Simulation summary

Calculations on a Li_i⁰ center in rhombohedral B5PAs3Sb (R3m) (40 atoms per supercell, pure elements as reference) with HSE06 (remark: doubtful: it includes the strain energy of another functional's geometry) yield a formation energy of 1.45 eV.